Relaxed structures from a DFT study of the Se vacancy at the Zn core of the 30° Shockley partial in ZnSe (F-43m)

They can include metastable forms and reference structures, such as a clean host or a free molecule. Learned potentials proposed many of the starting structures, and made any amorphous part.

The defect in the dipole's cell (Se287Zn288, charge -1, net moment 1 μB), relaxed in r2SCAN:
575
Lattice="21.4935 -19.6491 0.9503 20.2659 19.6491 -1.1305 0 0 16.0278" pbc="T T T"
Se 11.003 9.389 -0.536
Zn 27.256 10.227 -0.529
Se 13.338 12.689 -0.452
Se 27.243 12.661 -0.488
Se 15.691 6.117 -0.371
Zn 24.973 6.96 -0.407
Se 17.987 9.388 -0.371
Se 24.944 9.403 -0.425
Zn 13.323 10.209 -0.441
Zn 20.304 10.209 -0.368
Se 20.312 12.664 -0.352
Zn 15.673 13.481 -0.368
Zn 22.631 13.497 -0.385
Zn 22.755 3.68 -0.259
Se 22.674 6.129 -0.337
Zn 18.006 6.929 -0.334
Se 22.661 15.946 -0.32
Zn 18.054 16.769 -0.277
Se 20.458 2.857 -0.234
Se 25.245 -0.428 -0.055
Zn 20.622 0.408 -0.077
Zn 13.695 0.39 -0.03
Se 16.164 -3.699 0.146
Se 23.123 -3.684 0.098
Zn 18.451 -2.867 0.085
Zn 25.434 -2.876 0.122
Se 27.865 -6.933 0.249
Se 30.201 -3.593 0.226
Se 13.914 -6.99 0.323
Zn 30.181 -6.091 0.321
Zn 11.545 -2.87 0.285
Zn 9.292 -6.16 0.536
Se 9.273 -3.742 0.609
Se 37.21 -3.703 0.642
Zn 32.55 -2.884 0.572
Zn 4.723 -2.86 0.745
Se 32.774 -0.409 0.84
Se 39.646 -0.416 0.791
Zn 37.355 0.422 0.821
Se 4.797 -0.408 0.852
Zn 2.53 0.424 0.946
Zn 9.391 0.276 1.05
Se 37.487 2.875 0.979
Zn 33.05 3.769 1.146
Zn 5.113 3.674 1.188
Se 33.048 6.192 1.252
Zn 30.729 0.632 1.39
Se 9.817 2.761 1.367
Zn 7.512 6.901 1.398
Zn 28.453 6.934 1.4
Se 28.424 9.38 1.446
Se 30.751 2.994 1.533
Se 12.164 6.051 1.539
Zn 26.092 13.494 1.529
Zn 12.175 3.54 1.595
Se 26.14 6.149 1.6
Zn 14.479 6.894 1.618
Se 14.486 9.374 1.571
Se 21.469 9.392 1.634
Zn 16.809 10.19 1.628
Zn 23.78 10.22 1.585
Se 16.829 12.656 1.636
Se 23.774 12.664 1.609
Se 16.964 2.853 1.734
Zn 26.167 3.717 1.7
Se 19.192 6.123 1.677
Zn 21.499 6.941 1.666
Zn 19.155 13.479 1.655
Se 19.198 15.937 1.716
Zn 21.529 16.776 1.696
Se 23.9 2.854 1.772
Zn 19.265 3.668 1.758
Se 21.791 -0.42 1.946
Se 28.684 -0.417 1.939
Zn 17.151 0.4 1.922
Zn 24.076 0.411 1.931
Se 14.883 -0.427 1.975
Se 24.24 -16.769 2.096
Zn 19.567 -15.954 2.096
Se 19.631 -3.684 2.099
Zn 14.973 -2.873 2.137
Zn 21.932 -2.872 2.087
Se 19.676 -13.501 2.19
Se 26.653 -13.504 2.22
Zn 22.004 -12.681 2.179
Se 22.031 -10.221 2.205
Zn 17.404 -9.397 2.241
Zn 24.355 -9.412 2.225
Se 17.381 -6.953 2.225
Se 24.351 -6.948 2.192
Zn 19.686 -6.134 2.177
Zn 26.672 -6.147 2.24
Se 26.637 -3.679 2.152
Zn 28.961 -2.882 2.194
Zn 15.095 -12.654 2.277
Se 29.013 -10.257 2.315
Se 15.095 -10.22 2.319
Se 31.345 -6.943 2.345
Zn 12.746 -6.149 2.326
Se 12.704 -3.727 2.282
Zn 31.331 -9.432 2.402
Zn 10.459 -9.417 2.462
Se 10.446 -6.989 2.519
Zn 33.681 -6.171 2.512
Se 33.727 -3.695 2.576
Zn 8.133 -2.833 2.623
Se 5.828 -3.723 2.731
Zn 36.077 -2.899 2.662
Se 36.227 -0.435 2.837
Zn 40.832 0.418 2.801
Se 1.358 -0.413 2.938
Zn 6.01 0.362 2.863
Zn 33.979 0.459 2.853
Se 8.22 -0.472 2.974
Zn 36.459 3.71 3.043
Se 34.142 2.887 3.136
Se 6.256 2.837 3.192
Zn 31.91 7.011 3.275
Zn 8.659 3.504 3.382
Se 8.666 6.034 3.406
Se 29.591 6.221 3.449
Zn 29.546 3.816 3.516
Zn 10.983 6.88 3.519
Se 10.997 9.372 3.469
Zn 27.261 10.221 3.463
Se 27.246 12.657 3.512
Se 13.44 2.803 3.64
Se 15.689 6.113 3.635
Zn 24.974 6.967 3.609
Se 17.986 9.386 3.636
Se 24.947 9.406 3.582
Zn 13.321 10.182 3.57
Zn 20.304 10.207 3.64
Se 13.346 12.658 3.572
Zn 15.677 13.463 3.644
Zn 22.631 13.493 3.623
Se 27.328 2.882 3.716
Zn 15.737 3.644 3.714
Se 22.675 6.13 3.675
Zn 18.005 6.924 3.674
Se 20.309 12.662 3.655
Se 22.659 15.943 3.689
Zn 18.066 16.758 3.734
Se 20.446 2.854 3.783
Zn 22.735 3.683 3.77
Se 11.445 -0.512 3.86
Se 18.33 -0.416 3.945
Zn 20.614 0.405 3.935
Zn 27.5 0.454 3.922
Se 25.249 -0.427 3.956
Zn 13.655 0.326 3.983
Se 20.731 -16.775 4.09
Zn 23.077 -15.955 4.094
Se 23.119 -3.685 4.106
Zn 18.446 -2.864 4.092
Zn 25.43 -2.884 4.134
Se 23.158 -13.494 4.179
Zn 18.551 -12.669 4.208
Zn 25.494 -12.689 4.217
Se 18.562 -10.22 4.239
Se 25.521 -10.22 4.234
Zn 20.877 -9.403 4.21
Se 20.859 -6.949 4.185
Zn 16.21 -6.128 4.229
Zn 23.172 -6.142 4.188
Se 16.156 -3.686 4.15
Se 30.199 -3.627 4.244
Se 16.236 -13.495 4.265
Zn 13.938 -9.397 4.331
Zn 27.853 -9.423 4.303
Se 13.914 -6.965 4.327
Se 27.86 -6.944 4.258
Zn 30.184 -6.125 4.335
Zn 11.563 -2.849 4.322
Se 11.626 -10.211 4.457
Zn 9.291 -6.146 4.542
Se 9.273 -3.734 4.605
Zn 32.551 -2.91 4.58
Se 37.223 -3.721 4.663
Zn 4.722 -2.864 4.756
Se 32.769 -0.419 4.848
Se 39.683 -0.43 4.804
Se 4.795 -0.411 4.875
Zn 37.404 0.412 4.851
Zn 2.527 0.422 4.957
Se 37.578 2.862 5.032
Zn 5.097 3.675 5.179
Zn 33.081 3.787 5.168
Se 33.066 6.204 5.262
Zn 30.745 0.662 5.422
Se 9.897 2.769 5.439
Zn 7.505 6.91 5.375
Se 30.762 3.025 5.488
Se 12.181 6.095 5.546
Zn 28.423 7.019 5.472
Se 28.415 9.442 5.476
Zn 26.104 13.493 5.534
Zn 12.207 3.61 5.592
Se 26.141 6.151 5.615
Zn 14.499 6.911 5.626
Se 14.492 9.385 5.589
Se 21.475 9.394 5.643
Zn 16.815 10.194 5.637
Zn 23.789 10.223 5.598
Se 23.783 12.668 5.617
Se 16.968 2.858 5.745
Zn 26.175 3.715 5.723
Se 19.196 6.125 5.688
Zn 21.506 6.942 5.681
Se 16.832 12.657 5.652
Zn 19.157 13.478 5.665
Se 19.199 15.935 5.733
Zn 21.528 16.775 5.706
Zn 10.273 0.279 5.767
Se 23.909 2.855 5.787
Zn 19.273 3.67 5.783
Zn 17.158 0.406 5.94
Zn 24.077 0.41 5.945
Se 14.89 -0.425 5.995
Se 21.793 -0.418 5.954
Se 28.71 -0.41 5.958
Se 24.226 -16.769 6.098
Zn 19.633 -15.949 6.121
Se 19.63 -3.681 6.104
Zn 21.931 -2.869 6.096
Se 19.696 -13.495 6.203
Se 26.647 -13.503 6.222
Zn 22.019 -12.675 6.19
Se 22.039 -10.216 6.214
Zn 17.41 -9.391 6.248
Zn 24.361 -9.409 6.235
Se 17.383 -6.947 6.23
Se 24.353 -6.945 6.201
Zn 19.688 -6.13 6.185
Zn 26.675 -6.148 6.25
Se 26.639 -3.676 6.161
Zn 14.986 -2.866 6.158
Zn 28.965 -2.892 6.209
Zn 15.118 -12.647 6.283
Se 29.011 -10.254 6.317
Se 15.102 -10.213 6.324
Zn 12.754 -6.151 6.345
Se 12.719 -3.73 6.301
Zn 31.334 -9.442 6.41
Se 31.347 -6.954 6.36
Zn 10.466 -9.4 6.478
Se 10.45 -6.976 6.525
Zn 33.683 -6.177 6.525
Se 33.727 -3.701 6.588
Zn 8.164 -2.864 6.64
Se 5.846 -3.716 6.737
Zn 36.079 -2.904 6.673
Se 36.234 -0.439 6.842
Zn 40.839 0.417 6.824
Se 8.211 -0.442 6.902
Zn 5.977 0.438 6.871
Zn 33.985 0.455 6.88
Se 1.361 -0.415 6.952
Se 34.168 2.882 7.137
Zn 36.482 3.713 7.055
Se 6.266 2.882 7.189
Zn 31.922 7.014 7.295
Zn 8.667 3.623 7.369
Se 8.661 6.107 7.402
Zn 29.575 3.812 7.519
Se 29.603 6.221 7.46
Zn 10.996 6.895 7.536
Se 11.001 9.387 7.485
Zn 27.259 10.233 7.508
Se 27.245 12.667 7.532
Se 13.449 2.835 7.645
Se 15.692 6.119 7.645
Zn 24.986 6.959 7.635
Se 17.988 9.39 7.644
Se 24.951 9.402 7.598
Zn 13.322 10.201 7.587
Zn 20.306 10.21 7.646
Se 13.339 12.679 7.598
Zn 22.634 13.496 7.629
Se 27.355 2.883 7.727
Zn 15.754 3.655 7.727
Se 22.686 6.129 7.691
Zn 18.007 6.93 7.682
Se 20.313 12.664 7.663
Zn 15.674 13.47 7.657
Se 22.663 15.944 7.695
Zn 18.059 16.762 7.746
Se 20.483 2.863 7.801
Zn 22.787 3.681 7.812
Se 11.452 -0.463 7.938
Se 18.35 -0.409 7.956
Se 25.26 -0.421 7.963
Zn 13.696 0.393 7.985
Zn 20.635 0.413 7.952
Zn 27.514 0.457 7.957
Se 20.757 -16.776 8.124
Zn 23.095 -15.952 8.115
Se 23.121 -3.678 8.113
Zn 18.459 -2.858 8.104
Zn 25.432 -2.876 8.144
Se 23.167 -13.491 8.192
Zn 18.56 -12.665 8.216
Zn 25.504 -12.688 8.229
Se 18.567 -10.215 8.246
Se 25.526 -10.218 8.244
Zn 20.881 -9.398 8.218
Se 20.862 -6.944 8.192
Zn 16.218 -6.127 8.238
Zn 23.174 -6.136 8.196
Se 16.171 -3.687 8.162
Se 16.246 -13.492 8.274
Zn 13.944 -9.397 8.341
Zn 27.859 -9.428 8.315
Se 13.923 -6.967 8.339
Se 27.862 -6.945 8.267
Zn 30.182 -6.116 8.344
Se 30.201 -3.622 8.254
Zn 11.547 -2.866 8.3
Se 11.631 -10.207 8.466
Zn 9.294 -6.153 8.549
Se 9.274 -3.736 8.623
Zn 32.557 -2.899 8.593
Se 37.215 -3.715 8.682
Zn 4.726 -2.863 8.758
Se 39.669 -0.425 8.818
Se 4.8 -0.41 8.867
Se 32.787 -0.426 8.859
Zn 37.383 0.416 8.874
Zn 2.534 0.424 8.964
Zn 9.39 0.277 9.062
Se 37.565 2.865 9.06
Zn 5.115 3.676 9.204
Zn 33.098 3.763 9.163
Se 33.068 6.195 9.272
Se 9.815 2.763 9.38
Zn 7.514 6.905 9.415
Zn 30.77 0.649 9.461
Se 30.792 3.013 9.473
Zn 28.461 6.967 9.517
Se 28.429 9.407 9.498
Zn 26.094 13.496 9.55
Zn 12.172 3.541 9.608
Se 12.163 6.052 9.555
Se 26.165 6.143 9.637
Zn 14.478 6.894 9.634
Se 14.488 9.373 9.594
Se 21.471 9.396 9.649
Zn 16.811 10.19 9.645
Zn 23.783 10.223 9.605
Se 23.777 12.666 9.624
Se 19.195 6.126 9.692
Zn 21.502 6.946 9.686
Se 16.833 12.656 9.659
Zn 19.157 13.479 9.671
Se 19.202 15.937 9.739
Zn 21.532 16.776 9.712
Se 16.969 2.857 9.75
Se 24.011 2.874 9.821
Zn 19.27 3.671 9.78
Zn 26.323 3.709 9.811
Zn 17.155 0.404 9.938
Se 14.886 -0.422 9.99
Se 21.827 -0.402 9.968
Se 28.714 -0.394 9.977
Zn 24.12 0.427 9.972
Se 24.242 -16.768 10.115
Zn 19.623 -15.949 10.138
Se 19.645 -3.671 10.116
Zn 21.947 -2.855 10.109
Se 19.695 -13.494 10.214
Se 26.655 -13.502 10.237
Zn 22.018 -12.672 10.198
Se 22.039 -10.213 10.223
Zn 24.361 -9.402 10.241
Se 17.391 -6.943 10.24
Se 24.355 -6.938 10.208
Zn 19.696 -6.122 10.195
Se 26.639 -3.665 10.166
Zn 14.977 -2.867 10.154
Zn 28.961 -2.863 10.213
Zn 15.11 -12.649 10.289
Se 29.016 -10.251 10.335
Se 15.107 -10.212 10.331
Zn 17.414 -9.387 10.256
Zn 12.752 -6.139 10.345
Zn 26.675 -6.134 10.255
Se 12.707 -3.718 10.297
Zn 31.333 -9.421 10.423
Se 31.344 -6.93 10.375
Zn 10.463 -9.394 10.485
Se 10.448 -6.971 10.536
Zn 33.67 -6.127 10.548
Se 33.695 -3.644 10.637
Zn 8.134 -2.831 10.638
Se 5.83 -3.721 10.747
Zn 36.056 -2.888 10.685
Zn 40.839 0.418 10.831
Se 36.196 -0.426 10.858
Zn 6.011 0.364 10.878
Se 8.222 -0.47 10.989
Se 1.364 -0.413 10.958
Zn 33.932 0.456 10.973
Zn 36.438 3.717 11.076
Se 6.258 2.84 11.207
Se 34.127 2.891 11.166
Zn 31.905 7.036 11.299
Zn 8.66 3.508 11.396
Se 8.669 6.039 11.422
Se 29.649 6.122 11.494
Zn 10.985 6.887 11.535
Se 11 9.38 11.486
Zn 27.26 10.228 11.508
Se 27.245 12.662 11.537
Se 15.689 6.112 11.648
Zn 24.98 6.966 11.634
Se 24.947 9.407 11.601
Zn 13.321 10.199 11.586
Se 13.345 12.677 11.589
Zn 22.632 13.496 11.637
Se 13.437 2.804 11.652
Zn 15.733 3.644 11.725
Se 22.68 6.132 11.689
Zn 18.003 6.926 11.685
Se 17.987 9.387 11.65
Zn 20.303 10.21 11.653
Se 20.312 12.664 11.67
Zn 15.676 13.479 11.661
Se 22.662 15.945 11.704
Zn 18.056 16.765 11.748
Se 20.468 2.861 11.793
Se 27.619 2.936 11.8
Zn 22.766 3.683 11.781
Zn 30.07 3.694 11.803
Se 11.444 -0.511 11.875
Zn 20.624 0.412 11.947
Se 18.339 -0.411 11.958
Se 25.331 -0.382 11.983
Zn 13.653 0.327 11.996
Zn 27.608 0.501 12.04
Se 20.751 -16.775 12.138
Zn 23.09 -15.95 12.122
Se 23.147 -3.66 12.124
Zn 18.452 -2.86 12.108
Se 23.166 -13.488 12.199
Zn 18.55 -12.664 12.224
Zn 25.5 -12.678 12.234
Zn 20.881 -9.393 12.227
Se 20.871 -6.938 12.201
Zn 16.214 -6.125 12.244
Zn 23.185 -6.12 12.206
Se 16.161 -3.684 12.165
Zn 25.46 -2.84 12.16
Se 16.235 -13.492 12.282
Se 18.565 -10.215 12.255
Se 25.529 -10.207 12.25
Zn 13.945 -9.395 12.344
Zn 27.858 -9.4 12.32
Se 13.919 -6.964 12.342
Se 27.867 -6.918 12.273
Se 30.191 -3.57 12.262
Zn 11.563 -2.847 12.339
Zn 30.183 -6.068 12.355
Se 11.632 -10.197 12.469
Zn 9.29 -6.143 12.563
Se 9.273 -3.731 12.622
Zn 32.492 -2.67 12.601
Se 37.214 -3.707 12.683
Zn 4.724 -2.86 12.771
Se 39.66 -0.422 12.821
Se 32.48 -0.161 12.849
Se 4.798 -0.408 12.89
Zn 37.373 0.416 12.868
Zn 2.531 0.424 12.975
Zn 32.579 3.679 12.986
Se 37.541 2.866 13.068
Zn 5.103 3.68 13.196
Se 33.002 6.112 13.258
Zn 7.509 6.92 13.389
Se 9.898 2.77 13.453
Zn 28.465 6.957 13.484
Se 28.425 9.394 13.493
Zn 12.206 3.611 13.606
Se 12.183 6.095 13.559
Se 26.153 6.145 13.623
Zn 14.499 6.913 13.638
Se 14.495 9.387 13.597
Zn 16.817 10.197 13.649
Zn 23.782 10.227 13.609
Se 23.78 12.672 13.631
Zn 26.099 13.501 13.552
Zn 30.645 1.857 13.676
Zn 26.248 3.702 13.704
Se 19.19 6.125 13.697
Zn 21.498 6.945 13.686
Se 21.47 9.396 13.655
Se 16.835 12.66 13.662
Zn 19.158 13.483 13.678
Se 19.199 15.94 13.743
Zn 21.528 16.777 13.719
Zn 10.271 0.279 13.781
Se 16.961 2.855 13.751
Se 23.954 2.863 13.782
Zn 19.263 3.669 13.778
Zn 17.154 0.404 13.948
Zn 24.09 0.416 13.946
Se 14.887 -0.429 14.006
Se 21.803 -0.414 13.962
Se 28.938 -0.186 14.007
Se 24.235 -16.767 14.122
Zn 19.603 -15.946 14.147
Se 19.634 -3.684 14.118
Zn 21.936 -2.866 14.108
Se 19.689 -13.493 14.22
Se 26.653 -13.497 14.237
Zn 22.016 -12.669 14.205
Se 22.045 -10.208 14.229
Zn 24.369 -9.388 14.248
Se 17.378 -6.962 14.244
Se 24.376 -6.919 14.215
Zn 19.683 -6.136 14.199
Se 26.695 -3.605 14.177
Zn 14.984 -2.87 14.171
Zn 29.007 -2.695 14.209
Zn 15.055 -12.701 14.29
Se 15.079 -10.253 14.335
Se 29.016 -10.242 14.33
Zn 17.388 -9.411 14.262
Zn 26.699 -6.089 14.262
Se 12.717 -3.738 14.315
Zn 31.337 -9.421 14.422
Se 31.348 -6.929 14.368
Zn 12.752 -6.16 14.359
Zn 10.46 -9.412 14.495
Se 10.447 -6.986 14.541
Zn 33.67 -6.111 14.516
Se 33.694 -3.623 14.56
Zn 8.164 -2.863 14.657
Zn 36.05 -2.86 14.677
Se 5.844 -3.711 14.754
Se 36.145 -0.394 14.84
Zn 40.831 0.418 14.831
Zn 33.86 0.486 14.791
Se 8.212 -0.442 14.918
Zn 5.978 0.439 14.886
Se 1.354 -0.412 14.964
Se 33.912 2.932 15.03
Zn 36.294 3.702 15.018
Se 6.271 2.883 15.204
Zn 31.877 6.962 15.275
Zn 29.659 3.533 15.426
Zn 8.67 3.624 15.384
Se 29.618 6.023 15.43
Se 8.663 6.108 15.415
Zn 10.998 6.897 15.548
Se 13.448 2.832 15.657
Se 27.329 2.872 15.749
Zn 15.753 3.653 15.738
Zn 27.498 0.438 15.869
Se 11.452 -0.467 15.951
Se 18.339 -0.418 15.964
Se 20.746 -16.776 16.136
Zn 23.087 -15.95 16.128
Se 23.165 -13.489 16.204
Zn 18.526 -12.681 16.224
Zn 25.503 -12.685 16.241
Zn 20.868 -9.407 16.229
Se 20.859 -6.951 16.205
Zn 16.208 -6.141 16.249
Zn 23.172 -6.14 16.207
Se 16.202 -13.506 16.283
Se 18.552 -10.228 16.259
Se 25.527 -10.214 16.256
Zn 13.925 -9.425 16.349
Zn 27.859 -9.418 16.325
Se 11.616 -10.252 16.475
